First-principles data

A free-standing 0.44 nm diameter [111] nanowire of OsSi (Pm-3m) (6 atoms per repeat, as Os3Si3, 300 K, current along the wire) was studied in RPBE on rescaled r²SCAN geometries (remark: not checked against measurements), where its ballistic conductance equals 3.16 G₀, its ballistic conductance per unit cross-sectional area equals 1.60 ×10¹⁵ S/m², its area-normalized ballistic conductance relative to bulk equals 3.23, its bulk-normalized conductivity (CRTA, same τ as bulk) equals 1.94 and its majority-spin fraction of the ballistic conductance equals 47 %.